* Lu2Zr2O7 [C2/m]: r2SCAN+U ΔSCF, scaled to measurement est. first 4f-to-5d transition energy of Ce(III) in absorption 3.35 eV
* intermetallic V5Sn [Cmmm]: DFT-r2SCAN magnetization M 0.00 μB per atom
* (211)-oriented brownmillerite-type Ca2Al2O5 surface: DFT-r2SCAN surface energy per unit area 1.60 J m⁻²
* intermetallic SrAu2Al5 [Immm]: DFT-r2SCAN ΔHf -0.50 eV/atom
* Gd6WO12 [R-3]: DFT-r2SCAN volumetric mass density 8.18 g/cc, E_compound − E_competing phases -19 meV/atom, cohesive energy 7.00 eV/atom
* ScAlCO [P6_3mc]: DFT-HSE06 ΔHf -1.85 eV/atom
* CuSbAs2 [I-42d]: DFT-r2SCAN volumetric mass density 5.76 g/cc, E_compound − E_competing phases 49 meV/atom, cohesive energy 3.00 eV/atom, DOS at the Fermi level 0.09 per eV per atom
* (110)-oriented intermetallic Th3Ni3Sn4 surface [I-43d], slab: large: RPBE C adsorption energy (RPBE) 2.25 eV, O adsorption energy (RPBE) -2.05 eV, RPBE adsorption energy difference E_ads(C) − E_ads(O) 4.30 eV